- Ba1 Bi1 Cl1 Sr1 (P4/mmm), (110) slab, 13.2 Å thick: HSE calculated Eg 0.84 eV
- α-quartz GeO2 (P3221): DFT-LDA (remark: doubtful: it includes the strain energy of another functional's geometry) ΔHf -1.74 eV atom⁻¹ [measured: formation enthalpy = -551 kJ/mol, or -1.904 eV/atom (hexagonal, 298 K)]
- C1 N4 Zr5 (C2/m): optB88-vdW D(E) averaged from about 0.4 eV below to about 0.4 eV above EF 0.295 states/eV per atom
- Cd1 Cl8 Li5 Na1 (Immm): GGA-PBE average electron effective mass 0.50 mₑ
- ZnCr2O4 (I41/amd), neutral Cr vacancy, 28-atom cell, from the pure elements: GGA-PBE ΔEf 4.19 eV
- Cd1 O6 V2 (C2/m), (010) slab, 7.2 Å thick: SCAN electron affinity (EA) 4.71 eV
- Cu1 S4 Zn1 (P21/c), (001) slab, 5.9 Å thick: GGA-PBEsol (remark: doubtful: it includes the strain energy of another functional's geometry) E_surf 0.41 J/m^2
- Al1 Ga1 In1 P1 Sb2 (P21), neutral phosphorus vacancy, 24-atom cell, chemical potentials of the pure elements: PET-OMAD-S (machine-learned potential) ΔEf 2.50 eV
- Pd2Ni3Ir3Si8 (Cm): MACE-MPA-0 (machine-learned potential) bulk modulus K 171 GPa
- Cs1 K1 O3 Pb1 (P21/m): SevenNet-0 (machine-learned potential) Debye temperature from elastic constants 168.8 K
- Ag1 Co1 Cu2 (P3m1): GGA-PBEsol D(E) averaged from about 0.4 eV below to about 0.4 eV above EF 0.717 states/eV per atom, spin polarization around the Fermi energy -55.25 %, maximum site-projected spin moment 1.706 μB
- ordered Sn0.25Si0.75 (P3m1), (11-20) slab, 8.1 Å film with H-terminated surfaces: r²SCAN electron affinity (EA) 3.15 eV
- cristobalite-type BAsO4, neutral arsenic vacancy, periodic cell with 30 atoms: PBE+D3(BJ) net spin magnetisation per cell 1 μB, maximum site-projected spin moment 0.145 μB
- K2PtCl6-type Rb2TiCl6, (111) slab, 17.7 Å thick: WC E_surf 0.08 J/m^2
- Ge1 Sb2 Te4 (R3m), 2D form, layer number N = 1: revTPSS (remark: doubtful) ionization energy 5.10 eV
- CdZn3SO3 (Pm), Ga substituting for Cd, under +1.5% of biaxial strain in the (001) plane (on the ordered crystal's own axes), 1 in 4: GGA-PBEsol length of lattice vector a 5.555 Å, length of lattice vector b 3.516 Å, unit-cell parameter c 6.036 Å, average distance from the dopant site to its 4 nearest neighbors 2.017 Å, per-atom volume change ΔV/V0 -1.549 %